amorphous indium-zinc oxide (1:2 In:Zn), Zn atom (with a share of the trapped electrons; neighbours O at 1.98, 2.01 and 2.04 Å; nearest metal In at 2.56 Å; 1.89 Å from the defect) at an O vacancy holding one H (charge -1; as H on metal; the missing O was bonded to 2 In and 2 Zn; nearest metals Zn at 1.9 Å, In at 1.9 Å, Zn at 2.4 Å, In at 2.6 Å and Zn at 3.0 Å) by r²SCAN (remark: not checked against measurements; a learned potential made the glass; it may ionize in a larger cell; metals trap two of the electrons, and in HSE06 such forms are almost never as stable as charge +1; without the cell's charged background, about 0.2 eV higher per unit of positive charge; with the core hole its sign may differ) -> initial-state Zn 1s binding-energy shift (relative to its element's mean in the defect-free film) 0.47 eV, initial-state Zn 1s binding-energy shift (relative to the same atom without the defect) 0.36 eV
amorphous In-Zn oxide (In:Zn = 1:5), Zn atom (bonded to 4 O; 3.71 Å from the defect) at an O vacancy with one H 2.3 Å away (charge -1; as H on metal; the missing O was bonded to 1 In and 4 Zn; the metals nearest to the vacant site are Zn at 1.5 Å, Zn at 1.7 Å, Zn at 2.0 Å, Zn at 2.4 Å and In at 2.4 Å) by r²SCAN (remark: not checked against measurements; a learned potential made the glass; it may ionize in a larger cell; metals trap two of the electrons, and in HSE06 such forms are almost never as stable as charge +1; without the cell's charged background, about 0.2 eV higher per unit of positive charge; with the core hole its sign may differ) -> initial-state Zn 1s binding-energy shift (relative to its element's mean in the defect-free film) -0.31 eV, initial-state Zn 1s binding-energy shift (relative to the same atom without the defect) -0.05 eV
amorphous indium-zinc oxide (1:3 In:Zn), Zn atom (bonded to 4 O; 2.96 Å from the defect) at an O vacancy (charge 0; the missing O was bonded to 1 In and 3 Zn; nearest metals Zn at 1.5 Å, Zn at 1.5 Å, In at 2.1 Å, Zn at 2.5 Å and Zn at 3.0 Å) by r²SCAN (remark: not checked against measurements; a learned potential made the glass; it may ionize in a larger cell; with the core hole its sign may differ) -> initial-state Zn 1s binding-energy shift (relative to its element's mean in the defect-free film) 0.41 eV, initial-state Zn 1s binding-energy shift (relative to the same atom without the defect) 0.02 eV
amorphous gallium-zinc oxide (1:2 Ga:Zn), Zn atom (bonded to 4 O; 3.27 Å from the defect) at an O vacancy (charge +2; the missing O was bonded to 1 Ga and 2 Zn; nearest metals Zn at 2.1 Å, Zn at 2.1 Å, Ga at 2.5 Å, Zn at 2.9 Å and Zn at 3.3 Å) by r²SCAN (remark: not checked against measurements; a learned potential made the glass; includes a lasting rearrangement of the glass; without the cell's charged background, about 0.2 eV higher per unit of positive charge; with the core hole its sign may differ) -> initial-state Zn 1s binding-energy shift (relative to its element's mean in the defect-free film) -0.07 eV, initial-state Zn 1s binding-energy shift (relative to the same atom without the defect) -0.74 eV
non-crystalline InGaZnO4 formed by cooling at 3 kelvin per picosecond, Zn atom (bonded to 4 O; 3.96 Å from the defect) at an O vacancy with one H 2.9 Å away (charge -1; as H on metal; the missing O was bonded to 3 In; the metals nearest to the vacant site are In at 1.9 Å, In at 1.9 Å, In at 2.0 Å, Zn at 2.9 Å and Ga at 3.5 Å) by r²SCAN (remark: not checked against measurements; a learned potential made the glass; metals trap two of the electrons, and in HSE06 such forms are almost never as stable as charge +1; includes a lasting rearrangement of the glass; without the cell's charged background, about 0.2 eV higher per unit of positive charge; with the core hole its sign may differ) -> initial-state Zn 1s binding-energy shift (relative to its element's mean in the defect-free film) -0.15 eV, initial-state Zn 1s binding-energy shift (relative to the same atom without the defect) 0.13 eV
amorphous gallium-zinc oxide (5:1 Ga:Zn), Zn atom (bonded to 4 O; 3.89 Å from the defect) at an O vacancy (charge 0; the missing O was bonded to 3 Ga; nearest metals Ga at 1.5 Å, Ga at 1.5 Å, Ga at 2.4 Å, Ga at 2.9 Å and Ga at 3.3 Å) by r²SCAN (remark: not checked against measurements; a learned potential made the glass; with the core hole its sign may differ) -> initial-state Zn 1s binding-energy shift (relative to its element's mean in the defect-free film) -0.29 eV, initial-state Zn 1s binding-energy shift (relative to the same atom without the defect) -0.06 eV
amorphous In-Ga-Zn oxide (In:Ga:Zn = 1:1:2), Zn atom (bonded to 4 O; 3.31 Å from the defect) at an O vacancy with one H 3.1 Å away (charge -1; as H on metal; the missing O was bonded to 1 In, 1 Ga and 2 Zn; the metals nearest to the vacant site are In at 1.7 Å, In at 2.1 Å, Zn at 2.2 Å, Ga at 2.7 Å and Zn at 3.2 Å) by r²SCAN (remark: not checked against measurements; a learned potential made the glass; metals trap two of the electrons, and in HSE06 such forms are almost never as stable as charge +1; includes a lasting rearrangement of the glass; without the cell's charged background, about 0.2 eV higher per unit of positive charge; with the core hole its sign may differ) -> initial-state Zn 1s binding-energy shift (relative to its element's mean in the defect-free film) -0.33 eV, initial-state Zn 1s binding-energy shift (relative to the same atom without the defect) 0.01 eV
a-In–Ga–Zn–O with cation ratio In:Ga:Zn = 1:1:4, Zn atom (bonded to 5 O; to 4 O without the defect; 2.53 Å from the defect) at interstitial H (charge -1; as H on metal; nearest metals Zn at 1.9 Å, In at 1.9 Å, Zn at 2.2 Å, Zn at 2.5 Å and Zn at 3.2 Å) by r²SCAN (remark: not checked against measurements; a learned potential made the glass; usually not the lowest form at this charge; includes a lasting rearrangement of the glass; without the cell's charged background, about 0.2 eV higher per unit of positive charge; with the core hole its sign may differ) -> initial-state Zn 1s binding-energy shift (relative to its element's mean in the defect-free film) -0.13 eV, initial-state Zn 1s binding-energy shift (relative to the same atom without the defect) -0.20 eV
a-In–Ga–Zn–O with cation ratio In:Ga:Zn = 3:1:2, Zn atom (bonded to 4 O; 3.81 Å from the defect) at interstitial H (charge -1; as a hydroxyl; nearest metals Zn at 2.4 Å, Zn at 2.5 Å, Ga at 2.9 Å, Ga at 3.2 Å and In at 3.3 Å) by r²SCAN (remark: not checked against measurements; a learned potential made the glass; it may ionize in a larger cell; metals trap two of the electrons, and in HSE06 such forms are almost never as stable as charge +1; includes a lasting rearrangement of the glass; without the cell's charged background, about 0.2 eV higher per unit of positive charge; with the core hole its sign may differ) -> initial-state Zn 1s binding-energy shift (relative to its element's mean in the defect-free film) -0.09 eV, initial-state Zn 1s binding-energy shift (relative to the same atom without the defect) -0.01 eV
a-In–Ga–Zn–O with cation ratio In:Ga:Zn = 2:1:2, Zn atom (bonded to 4 O; 2.44 Å from the defect) at interstitial H (charge +1; as a hydroxyl; nearest metals Ga at 2.4 Å, Zn at 2.4 Å, Ga at 2.9 Å, Zn at 3.0 Å and In at 3.3 Å) by r²SCAN (remark: not checked against measurements; a learned potential made the glass; without the cell's charged background, about 0.2 eV higher per unit of positive charge; with the core hole its sign may differ) -> initial-state Zn 1s binding-energy shift (relative to its element's mean in the defect-free film) -0.06 eV, initial-state Zn 1s binding-energy shift (relative to the same atom without the defect) -0.13 eV
amorphous gallium-zinc oxide (1:5 Ga:Zn), Zn atom (bonded to 5 O; 3.72 Å from the defect) at an O vacancy (charge 0; the missing O was bonded to 1 Ga and 3 Zn; nearest metals Zn at 1.5 Å, Zn at 1.6 Å, Zn at 1.6 Å, Ga at 2.6 Å and Zn at 3.2 Å) by r²SCAN (remark: not checked against measurements; a learned potential made the glass; with the core hole its sign may differ) -> initial-state Zn 1s binding-energy shift (relative to its element's mean in the defect-free film) -0.29 eV, initial-state Zn 1s binding-energy shift (relative to the same atom without the defect) -0.03 eV
amorphous In-Ga-Zn oxide (In:Ga:Zn = 2:3:1), Zn atom (bonded to 4 O; 2.24 Å from the defect) at an O vacancy (charge +2; the missing O was bonded to 1 In, 2 Ga and 1 Zn; nearest metals Zn at 2.2 Å, Ga at 2.3 Å, Ga at 2.3 Å, In at 2.5 Å and Ga at 3.3 Å) by r²SCAN (remark: not checked against measurements; a learned potential made the glass; includes a lasting rearrangement of the glass; without the cell's charged background, about 0.2 eV higher per unit of positive charge; with the core hole its sign may differ) -> initial-state Zn 1s binding-energy shift (relative to its element's mean in the defect-free film) -0.16 eV, initial-state Zn 1s binding-energy shift (relative to the same atom without the defect) -0.17 eV